First-principles data

HCOOH* → CHOH* + O* on Rh(111) by harmonic transition-state theory on optB88-vdW//rev-vdW-DF2 (remark: the same calculation in rev-vdW-DF2 missed its lab check on barriers) => 200 °C forward rate constant, log10(k/s⁻¹) 1.2, 300 °C forward rate constant, log10(k/s⁻¹) 3.1, 400 °C forward rate constant, log10(k/s⁻¹) 4.4, log10 of the reverse rate constant in s⁻¹ at 300 °C, per site at unit coverages 5.4, log10 of the reaction probability per gas-surface collision at 300 °C -6.8